Simulation summary

* In-Ga-Zn oxide (amorphous, 2:1:1 metal atomic ratio), O atom (bonded to 2 In and 1 Ga; 2.85 Å from the defect) at an O vacancy holding one H (charge -1; as H on metal; the missing O was bonded to 3 In and 1 Ga; nearest metals In at 1.8 Å, In at 2.4 Å, Ga at 2.6 Å, In at 3.5 Å and In at 3.6 Å): HSE06 on r2SCAN geometries (remark: such values missed their lab check; a learned potential made the glass; it may ionize in a larger cell; metals trap two of the electrons, and in HSE06 such forms are almost never as stable as charge +1; includes a lasting rearrangement of the glass) C_Q (e²qQ/h) of ¹⁷O 5.17 MHz
* F/Si(100)-(2×1) (1 ML, one F per dimer atom), O atom (bonded to Mo, and to Si of the surface) of intact adsorbed MoO2Cl2, surface coverage 0.85 nm⁻²: HSE06 ΔSCF on r2SCAN+rVV10 geometries (remark: not checked against measurements; a bond of the surface opens; less sure, as electrons probably drifted into a level that the hole pulls down) O 1s binding energy shift relative to O bonded to Mo in gas-phase MoO2Cl2 -1.59 eV
* hydroxylated monoclinic ZrO2(-111) facet bearing 4.5 bridging OH groups per square nanometer, reaction O-H* + Hf(NMe2)4 → O-Hf(NMe2)3* + HNMe2 (Hf(NMe2)4 = tetrakis(dimethylamido)hafnium), supercell area of 1.33 nm²: r2SCAN+rVV10 atoms-in-molecules (AIM) charge of the reacting H atom at the transition state 0.57 e, atoms-in-molecules (AIM) charge of the reacting Hf atom at the transition state 2.54 e, atoms-in-molecules (AIM) charge of the reacting N atom at the transition state -1.23 e
* CH2CHCHCH2 adsorbed on the Rh(211) surface: r2SCAN+rVV10//rev-vdW-DF2 (remark: the same calculation in rev-vdW-DF2 missed its lab check on binding energies; the slab's lower magnetic state isn't used) harmonic-oscillator adsorption free energy at 10 Pa, 200 °C -1.98 eV, harmonic-oscillator adsorption free energy at 10 Pa, 300 °C -1.71 eV, harmonic-oscillator adsorption free energy at 10 Pa, 400 °C -1.44 eV
* molybdenum (Im-3m, no. 229), unsupported nanowire of diameter 0.44 nm with its axis along [100], made, 3 atoms in one repeat length: r2SCAN (remark: partly reconstructed from the ideal cut; magnetic here, unlike the bulk, perhaps spuriously) g(EF), electronic density of states per atom at the Fermi level 0.359 states/(eV atom)
* bare Ir(111) slab, surface Ir atom (bonded to 9 Ir, and to Cl of the adsorbate; level with the adsorbate-free surface's top heavy atom; one of 4 alike) beside reacted BCl3 (split into BCl2 (on Ir) and Cl (on Ir)), surface coverage 0.98 nm⁻²: r2SCAN on r2SCAN+rVV10 geometries (remark: other products may be lower) ground-state Bader charge of Ir 0.04 e, Bader charge on Ir in the core-hole state, including the charge of the hole -0.11 e, initial-state Ir 4f7/2 CLS range over like atoms (max − min) 0.14 eV
* amorphous InGaZnO4, O atom (bonded to 2 Ga and 1 Zn; 3.91 Å from the defect) at an O vacancy (charge 0; the missing O was bonded to 2 In and 1 Ga; nearest metals In at 1.4 Å, Ga at 1.7 Å, In at 2.2 Å, Ga at 3.7 Å and Ga at 3.7 Å): r2SCAN (remark: not checked against measurements; a learned potential made the glass; with the core hole its sign may differ) O 1s XPS binding energy shift (initial-state approximation) referenced to the mean of all O sites in the defect-free film -0.13 eV, initial-state oxygen 1s core-electron binding energy minus that of the same atom without the defect 0.10 eV
* Cu(111) (clean surface), HfI4 adsorbed on a full inhibitor layer of pyridine (bound by pyridine → C5H4N* + ½ H2; 4.7 per nm²), less one molecule per cell,, 1.48 nm² periodic slab, gas held at 10 Pa: transition-state theory on optB88-vdW//r2SCAN+rVV10 (remark: not checked against measurements; the inhibitors move aside, over an unknown barrier; with estimated vibrations) log10 of the equilibrium site occupancy (fraction of sites) by the intact molecule at 250 °C, neglecting reactions -3.2
* rearranged form of amorphous SiO2 with F, after replacing 1.4 O per nm² by 2 F each, reaction O(surface) + 2 HF(g) → 2 F(surface) + H2O(g), 1.45 nm² cell: RPBE//r2SCAN+rVV10 (remark: not checked against measurements; one patch of a glass that a learned potential made) mean ΔE_rxn from zero up to this coverage -1.13 eV, avg. reaction energy, initial coverage 0.7 nm⁻², final coverage as stated -1.00 eV
* DEA reaction of an isolated As(OH) molecule yielding As⁻ and neutral OH: r2SCAN-D4//ωB97X-D3(BJ) (remark: not checked against measurements) minimum energy thermochemically required for the reaction at 0 K 2.40 eV
* Pca2₁ HfO2 with 6.25% B on cation sites, compensated by vacancies on 1.56% of O sites, cell and ions relaxed to zero stress, single Hf30B2O63 SQS cell, single-domain state, 1 along the long axis, 3 along P measured from the fluorite phase: r2SCAN+rVV10 (remark: not checked against measurements) second-order elastic constant C44 84 GPa, second-order elastic constant C55 75 GPa, second-order elastic constant C66 116 GPa
* gas-phase reaction Si(CH3)3(NHSi(CH3)3) + Si(OH)(NH2)3 → Si(CH3)3(OSi(NH2)3) + Si(CH3)3(NH2), second reactant: a molecular model of a silanol on nitride; surface modeled: silicon nitride: PW6B95-D3(BJ)//ωB97X-D3(BJ) (remark: not checked against measurements) molar reaction enthalpy ΔrH at T = 298 K -54.7 kJ mol⁻¹
* Li5Ni3N3 (P-62m, no. 189): PBEsol + Boltzmann transport (remark: the same calculation in r2SCAN missed its lab check) electron-phonon resistivity at 673 K along [100] 149 micro-ohm cm, ρc(673 K), phonon-limited 3.05 micro-ohm cm, ρph,avg at 673 K (average over directions) 8.78 micro-ohm cm
* gas-phase reaction SiCl3OCH(CH3)2 → CH3CHCH2 + SiCl3OH: PBE0-D3(BJ) (remark: not checked against measurements) enthalpy change for the reaction at 298 K 76.6 kJ mol⁻¹, molar reaction entropy at 298 K, 1 bar 184 J/(mol K)
* pentamolybdenum trisilicide (I4/mcm, no. 140), V_Mo–V_Si complex: r2SCAN + transition-state theory with r2SCAN vibrations (remark: this method missed its lab check on diffusion in compounds; a lower path may exist) log10 of the defect diffusivity in the basal plane in cm²/s at 300 °C -27.6
* elementary step Ti(N(CH3)2)(NH2)* → Ti(NH2)* + N(CH3)2* over N–Ti-terminated TiN(100): harmonic transition-state theory on rev-vdW-DF2 (remark: this method missed its lab check on barriers) lg(k_fwd/s⁻¹) at 200 °C -8.3, lg(k_fwd/s⁻¹) at 300 °C -4.7, lg(k_fwd/s⁻¹) at 400 °C -2.1, log10 of the site-normalized backward rate constant in s⁻¹ at unit coverages, 300 °C 9.6
* gas-phase ion-pair formation e⁻ + Ir(chd) → Ir⁻ + chd⁺ + e⁻, chd: 1,3-cyclohexadiene: ωB97M-V//ωB97X-D3(BJ) (remark: not checked against measurements; unsure, as CCSD(T) disagrees) minimum energy thermochemically required for the reaction at 0 K 8.61 eV
* Σ35 (513)[11-2] symmetric tilt grain boundary in fluorite CoSi2: r2SCAN (remark: may include another fault beside the boundary; a lower structure may exist) largest cavity radius, center to nearest nucleus 2.30 Å
* AlN(0001) with θ(NH2) = 0.75 and θ(NH3) = 0.25 per top-layer Al atom, reaction NH2* + Hacac → acac* + NH3 (Hacac = acetylacetone (enol)), 1.00 nm² periodic slab, gas held at 10 Pa: transition-state theory on ωB97M-V//r2SCAN+rVV10 (remark: r2SCAN+rVV10 missed its lab check on sticking probabilities; an upper limit; from a constrained structure, not a true saddle; the polar slab has an unscreened field; with estimated vibrations) log10 of the net rate per site in s⁻¹ at 150 °C, ignoring competing reactions -40.8, log10 of the net rate per site in s⁻¹ at 250 °C, ignoring competing reactions -33.0, log10 of the net rate per site in s⁻¹ at 350 °C, ignoring competing reactions -27.7, log10 of the net rate per site in s⁻¹ at 450 °C, ignoring competing reactions -23.8
* N2O on the clean wurtzite ZnO(10-10) surface, coverage 0.75 × 10¹⁴ cm⁻², molecular state: RPBE-D3//r2SCAN+rVV10 adsorption energy E_ads (negative = exothermic) -0.36 eV
* copper ad-atom on a single freestanding sheet of 2H-phase MoS2: dielectric-dependent range-separated hybrid r2SCAN charge state with the lowest formation energy at midgap EF 1 e, largest stable q (signed) 1 e, lowest accessible stable charge state q 0.00 e
* aqueous conversion of [Ti(C6H7O7)(OH)(H2O)3]²⁺ (distorted octahedral, singlet, ligand bound by 1 alcohol O and 1 carboxyl O, protonated at carboxyl O ×3) to [Ti(C6H8O7)(OH)2(H2O)3]²⁺ (octahedral, singlet, ligand bound by 1 carboxyl O, protonated at alcohol O and carboxyl O ×3), balanced by liquid water; ligand, in any protonation state: citrate: LC-ωPBE-D3(BJ)/SMD//B3LYP-D4 with no outer waters (remark: not checked against measurements) ΔG° at 25 °C 38.4 kJ mol⁻¹
* aqueous cleavage of the Si-N bond of Si(NH2)2F-NHSiH3 (a cluster model of silicon nitride) by water (helped by acetic acid), extra explicit waters: 3, etchant: 1 M, mechanism: associative: PBE0-D3(BJ)/SMD//B3LYP-D4 (remark: this method missed its lab check) G_rel of the 4th TS (Si–N bond-breaking step, 25 °C, separated reactants as reference) -9.6 kJ mol⁻¹, Gibbs energy ΔG of the post-reactive complex relative to the reactants at infinite separation (25 °C) -83.6 kJ mol⁻¹
* nonpolar orthorhombic Pbcn HfO2 co-doped with 12.5% Nb on the cation sublattice and 6.25% N on the anion sublattice, cell and ions relaxed to zero stress, single Hf28Nb4O60N4 SQS cell: PBEsol (remark: not checked against measurements) shortest pseudocubic lattice parameter 4.891 Å, median of the three pseudocubic lattice parameters 5.178 Å, longest pseudocubic axis 5.716 Å
* W(110) (clean surface), tricarbonyl(cycloheptatriene)molybdenum adsorbed on a full inhibitor layer of acetic acid (bound by AcOH → C2H3O2* + ½ H2; 7.4 per nm²), supercell area of 1.48 nm²: transition-state theory on optB88-vdW//r2SCAN+rVV10 (remark: not checked against measurements; with estimated vibrations) Arrhenius activation energy of molecular desorption at 250 °C 0.66 eV, log10(k_des/s⁻¹) for molecular desorption at 150 °C 10.0, log10(k_des/s⁻¹) for molecular desorption at 250 °C 11.6, log10(k_des/s⁻¹) for molecular desorption at 350 °C 12.6
* the aqueous reaction CH3C(O)OOH + Ge(SiH3)2(OSiH3)2 → CH3COOH + Ge(SiH3)(OSiH3)3, undissociated molecules at 1 mol/L in pure water, no explicit solvent: PBE0-D3(BJ)/SMD//B3LYP-D4 (remark: checked against only a few measurements) Gibbs free energy change for the reaction at 25 °C -435.2 kJ mol⁻¹
* LuB2C (Pbam, no. 55), r2SCAN-relaxed structure, c < a < b: r2SCAN + Boltzmann transport with a constant mean free path (remark: not checked against measurements) [ρ(B) − ρ(0)]/ρ(0) (orbital, B ⊥ J, mean of three axes, Bλ = 100 T nm) 1.3 %, [ρ(B) − ρ(0)]/ρ(0) (orbital, B ⊥ J, mean of three axes, Bλ = 1000 T nm) 30 %, three-axis-averaged longitudinal orbital magnetoresistance at Bλ = 100 T·nm 0.65 %, three-axis-averaged longitudinal orbital magnetoresistance at Bλ = 1000 T·nm 19 %
* isolated system of one neutral manganese atom and one neutral selenium atom, lowest-energy state found, separate α and β spatial orbitals: scalar-relativistic r2SCAN net unpaired electron count at an internuclear distance of 0.6 Å 1, net unpaired electron count at an internuclear distance of 0.7 Å 3, net unpaired electron count at an internuclear distance of 0.8 Å 3, net unpaired electron count at an internuclear distance of 0.9 Å 3, net unpaired electron count at an internuclear distance of 1 Å 3, net unpaired electron count at an internuclear distance of 1.1 Å 5
* (11-23) twin boundary in corundum Al2O3: PBEsol (remark: not checked against measurements; the cut leaves faces that lie above the crystal's plain ones) work of separation, W_sep 2.84 J/m^2
* surface reaction of acac ligands with adsorbed H2O to adsorbed Hacac and OH on Ru(0001), Hacac: acetylacetone (enol), acac: acetylacetonate: rev-vdW-DF2 (remark: this method missed its lab check) barrier height from the separately adsorbed reactants 0.18 eV
* pseudomorphic copper on the bare (100) face of cubic-phase TaN: r2SCAN+rVV10 epitaxial strain vs. relaxed fcc (100) of the film material (tension > 0) 23.2 %, in-plane misfit strain with respect to bcc (100) of the same atomic volume (positive in tension) 9.8 %
* 180° ferroelectric domain wall parallel to (100) in the polar orthorhombic (Pca2_1) phase of Zr0.75Hf0.25O2, with the tetragonal pattern kept and the polar layers shifted by half a cell, cations ordered with one Hf in each 12-atom cell: PBEsol (remark: not checked against measurements) ΔP across the domain wall with O confined to its cation tetrahedron 108.9 μC cm⁻²